{"compound": "monoclinic ordered Rb₀.₅K₀.₅TlBr₂", "space_group": "No. 10", "method": "PBEsol", "bulk modulus B0 [GPa]": 18}
{"compound": "cubic LiLuNiSn", "space_group": "No. 216", "method": "OFR2", "V/N [Å3/atom]": 16}
{"compound": "monoclinic ordered Cs₀.₂Na₀.₈H", "space_group": "No. 12", "method": "r2SCAN", "computed electronic band gap [eV]": 3.0}
{"compound": "trigonal RuCo₂Ag", "space_group": "No. 156", "system": "pressure: 9 GPa", "method": "r2SCAN", "change in cell volume [%]": -4.237}
{"compound": "trigonal ordered In₀.₅Ga₀.₅N", "space_group": "No. 156", "method": "PBEsol", "remark": "without LO-TO splitting", "highest phonon wavenumber at q = 0 (without LO–TO splitting) [cm^-1]": 647}
{"compound": "rhombohedral ordered Ga₀.₅Al₀.₅BN₂", "space_group": "No. 160", "method": "r2SCAN", "remark": "without LO-TO splitting", "highest phonon wavenumber at q = 0 (without LO–TO splitting) [cm^-1]": 1162}
{"compound": "cubic La₂CdSi", "space_group": "No. 225", "method": "MACE-MPA-0 (machine-learned potential)", "lowest q = 0 optical phonon frequency ν_opt (minus sign if imaginary) [cm^-1]": 82.45}
{"compound": "tetragonal K₂MgGeS₄", "space_group": "No. 121", "method": "PBEsol", "remark": "without LO-TO splitting", "highest phonon wavenumber at q = 0 (without LO–TO splitting) [cm^-1]": 392}